Simulation summary

Task: estimate the PBEsol ΔSCF on r²SCAN geometries result for the (Sn$_{In}$–v$_{As}$) defect complex in CuAu-type In$_{0.5}$Ga$_{0.5}$As (In and Ga in alternate (001) planes (the real alloy is mostly random), charge 0, atom: Sn with 3 As at 2.66 to 2.73 Å and 1 In at 3.23 Å, part of the defect) (remark: such values missed their lab check, which had only other elements; one k-point can split like atoms by about 0.3 eV; less sure, as charge may have moved towards the hole).
Answer: Sn 3d core-level binding energy shift relative to substitutional Sn on the In site in charge state +1 -0.91 eV

Task: estimate the HSE06 ΔSCF on r²SCAN geometries result for the (Sn$_{In}$–v$_{P}$) defect complex in zinc-blende InP (charge +2, atom: Sn with 3 P at 2.60 to 2.61 Å, part of the defect) (remark: such values missed their lab check, which had only other elements; one k-point can split like atoms by about 0.3 eV).
Answer: Sn 3d core-level binding energy shift relative to substitutional Sn on the In site in charge state +1 -0.50 eV

Task: estimate the r²SCAN ΔSCF result for the Y$_{Sn}$ defect in tetragonal SnO (charge +1, atom: Sn with 4 O at 2.18 to 2.22 Å, 3.8 Å from the defect) (remark: such values missed their lab check, which had only other elements).
Answer: Sn 3d core-level binding energy shift from the defect-free crystal 0.32 eV, Sn 3d initial-state CLS vs. defect-free bulk 0.34 eV and core-hole screening component of the tin 3d XPS chemical shift vs. the defect-free crystal -0.02 eV

Task: estimate the PBEsol ΔSCF on r²SCAN geometries result for the (S$_{As}$–Sn$_{Ga}$) defect complex in zinc-blende GaAs (No. 216) (charge 0, atom: Sn with 3 As at 2.68 to 2.69 Å and 1 S at 3.13 Å, part of the defect) (remark: such values missed their lab check, which had only other elements; one k-point can split like atoms by about 0.3 eV).
Answer: Sn 3d core-level binding energy shift relative to substitutional Sn on the Ga site in charge state +1 -1.18 eV